Calculated properties

bare monoclinic ZrO2(-111), surface Zr atom (bonded to 6 O, and to F of the adsorbate; 0.9 Å below the adsorbate-free surface's top heavy atom; one of 3 alike) beside reacted SF4 (split into F3S (on O and Zr) and F (on Zr)), coverage 0.75 per nm² by HSE06 ΔSCF on r2SCAN+rVV10 geometries (remark: its lab check passed, but had no case like this; other products may be lower; less sure for a transition metal in a compound) → ΔBE(Zr 3d5/2) vs. the substrate peak 0.09 eV